Simulation summary

Formula & Space group & Case & measured & Method & Remark & Result \\
\hline
MnP-type palladium monogermanide(001) surface & - & slab thickness = 12.4 Å & - & SevenNet-0 (machine-learned potential) & - & surface energy γ 0.78 J/m² \\
rhombohedral SiGe & R-3m & neutral point defect Ge$_{\mathrm{Si}}$, 64-atom supercell & Si0.5Ge0.5 (alloy, amorphous): optical gap = 1.45 eV (film, hydrogenated a-Si,Ge:H, about 50 at.% Ge, glow discharge, Tauc plot) & PBE0 & - & calculated widest band gap in the vicinity of the Fermi level 1.780 eV; calculated energy of the lowest unoccupied state relative to the highest occupied state 1.780 eV \\
rhombohedral TlGaPAs(11-20) surface & R3m & slab thickness = 4.1 Å & - & PBEsol & - & ionization potential (IP) 5.19 eV \\
orthorhombic Si$_{3}$Ge$_{2}$C$_{3}$ & Fmm2 & - & - & PBE & doubtful: it includes the strain energy of another functional's geometry & enthalpy of formation 0.31 eV/atom \\